At the r2SCAN level, CrWB2 (Amm2) shows a bulk modulus B0 of 293 GPa.
According to vdW-DF3-opt2, Sc3AsTe2 (C2/m) has a density of 5.51 g/cc, an energy relative to the most stable decomposition products of 38 meV per atom and a DOS(EF) of 0.59 per eV per atom.
According to phonons alone in PBEsol, at 300 K, Sc2AsTe (P63/mmc) has an electron MFP at 300 K of 7.9 nm.
According to r²SCAN+rVV10, Ag2InBSe4 (P1) has a magnetic moment per atom of 0.00 Bohr magnetons per atom.